DFT results

| Crystal | Case | Method | Remark | Result |
|---|---|---|---|---|
| initially bare Mo(110), after adsorbing 14.3 N per nm² | reaction 1/2 N2(g) → N(surface), 0.84 nm² cell | r2SCAN+rVV10 | this method missed its lab check; a rebuilt layer, which a real surface needn't reach | coverage-averaged reaction energy, 0 → this coverage -1.45 eV; mean reaction energy between 10.7 nm⁻² and this coverage -0.90 eV |
| hydroxylated monoclinic HfO2(001), with 7.6 bridging OH per nm², after replacing 1.9 OH per nm² by Br | reaction OH(surface) + 1/2 Br2(g) → Br(surface) + 1/2 O2(g) + 1/2 H2(g), 1.05 nm² cell | rev-vdW-DF2//r2SCAN+rVV10 | not checked against measurements | coverage-averaged reaction energy, 0 → this coverage 1.98 eV |
| silicon (111), monolayer chlorine-terminated (one Cl per top Si atom), after 0.9 Cl per nm² are replaced by fluorine | reaction Cl(surface) + HF(g) → F(surface) + HCl(g), 1.15 nm² surface cell | HSE06//r2SCAN+rVV10 | r2SCAN+rVV10 missed its lab check on metals | coverage-averaged reaction energy, 0 → this coverage -0.24 eV |
| Ru(0001) surface carrying 23.8 adsorbed fluorine atoms per nm², with no termination before adsorption | reaction 1/2 F2(g) → F(surface), 0.76 nm² surface cell | r2SCAN+rVV10 | this method missed its lab check; a rebuilt layer, which a real surface needn't reach | coverage-averaged reaction energy, 0 → this coverage -2.72 eV; mean reaction energy between 15.9 nm⁻² and this coverage -2.31 eV |
| rearranged fluorinated (110)-oriented rutile TiO$_{2}$ surface with terminal and bridging F species, after adsorption of 3.5 × 10¹⁴ HF molecules/cm² | reaction HF(g) → HF(surface, split or whole), 1.15 nm² surface cell | HSE06//r2SCAN+rVV10 | not checked against measurements; a rebuilt layer, which a real surface needn't reach; sensitive to the slab's thickness | coverage-averaged reaction energy, 0 → this coverage -0.75 eV; mean reaction energy between 1.7 nm⁻² and this coverage -0.80 eV |
| initially adsorbate-free β-Ga$_{2}$O$_{3}$(010) surface in a rearranged configuration, with O atoms replaced at an areal density of 2.9 nm⁻², each by 2 Br | reaction O(surface) + Br2(g) → 2 Br(surface) + 1/2 O2(g), 1.37 nm² surface cell | r2SCAN+rVV10 | not checked against measurements; a rebuilt layer, which a real surface needn't reach | coverage-averaged reaction energy, 0 → this coverage -1.24 eV |
| hydroxylated (0001) face of hexagonal-phase La$_{2}$O$_{3}$ in a rearranged configuration with OH, after exchanging 7.5 OH per square nanometer for chlorine | reaction OH(surface) + 1/2 Cl2(g) → Cl(surface) + 1/2 O2(g) + 1/2 H2(g), 1.20 nm² surface cell | RPBE//r2SCAN+rVV10 | not checked against measurements; a rebuilt layer, which a real surface needn't reach | coverage-averaged reaction energy, 0 → this coverage 0.83 eV |
| initially bare Si0.5Ge0.5(100), with buckled dimers (p(2×2)), after adsorbing 4.9 F per nm² | reaction 1/2 F2(g) → F(surface), 1.23 nm² surface cell | rev-vdW-DF2//r2SCAN+rVV10 | r2SCAN+rVV10 missed its lab check on metals; a rebuilt layer, which a real surface needn't reach; one random arrangement of the alloy | coverage-averaged reaction energy, 0 → this coverage -4.26 eV; mean reaction energy between 3.3 nm⁻² and this coverage -4.01 eV |
| Al(110) surface carrying 8.9 adsorbed chlorine atoms per nm², with no termination before adsorption | reaction Cl(g) → Cl(surface), 0.90 nm² surface cell | r2SCAN+rVV10 | this method missed its lab check; a rebuilt layer, which a real surface needn't reach | coverage-averaged reaction energy, 0 → this coverage -3.78 eV |
| AlN(10-10), with one F on each top Al and one H on each top N, after replacing 1.1 N per nm² by 3 F each | reaction N(surface) + 3 HF(g) → 3 F(surface) + NH3(g), 0.93 nm² surface cell | rev-vdW-DF2//r2SCAN+rVV10 | not checked against measurements; a rebuilt layer, which a real surface needn't reach | coverage-averaged reaction energy, 0 → this coverage -2.10 eV |
| InGaZnO$_{4}$ (amorphous, initially bare) after 2-for-1 substitution of F for O at 7.7 O sites per square nanometer | reaction O(surface) + F2(g) → 2 F(surface) + 1/2 O2(g), 1.16 nm² surface cell | rev-vdW-DF2//r2SCAN+rVV10 | not checked against measurements; a rebuilt layer, which a real surface needn't reach; one patch of a glass that a learned potential made | coverage-averaged reaction energy, 0 → this coverage -4.45 eV |
| initially pristine TiN (100), with 1.4 N per nm² replaced by O | reaction N(surface) + 1/2 O2(g) → O(surface) + 1/2 N2(g), 0.71 nm² surface cell | r2SCAN+rVV10 | not checked against measurements | coverage-averaged reaction energy, 0 → this coverage -2.08 eV |
| Ni(111) surface carrying 1.6 adsorbed sulfur atoms per nm², with no termination before adsorption | reaction 1/2 S2(g) → S(surface), 0.62 nm² surface cell | r2SCAN+rVV10 | this method missed its lab check; its electronic state is in doubt | coverage-averaged reaction energy, 0 → this coverage -2.85 eV |
| Pt(110) surface carrying 1.1 adsorbed chlorine atoms per nm², with no termination before adsorption | reaction 1/2 Cl2(g) → Cl(surface), 0.87 nm² surface cell | rev-vdW-DF2//r2SCAN+rVV10 | r2SCAN+rVV10 missed its lab check; its electronic state is in doubt; r2SCAN+rVV10's magnetism here may be an artefact | coverage-averaged reaction energy, 0 → this coverage -1.99 eV |
| initially bare wurtzite-structure ZnO(10$\bar{1}$0) in which each of 1.5 O per nm² has been replaced by 2 F | reaction O(surface) + F2(g) → 2 F(surface) + 1/2 O2(g), 1.34 nm² surface cell | RPBE//r2SCAN+rVV10 | not checked against measurements | coverage-averaged reaction energy, 0 → this coverage -4.46 eV |
| siloxane-bridged (0001) surface of α-quartz SiO$_{2}$, initially bare, after substitution of 2 F for each of 7.0 O atoms per nm² | reaction O(surface) + F2(g) → 2 F(surface) + 1/2 O2(g), 1.44 nm² surface cell | r2SCAN+rVV10 | not checked against measurements; a rebuilt layer, which a real surface needn't reach | coverage-averaged reaction energy, 0 → this coverage -4.55 eV |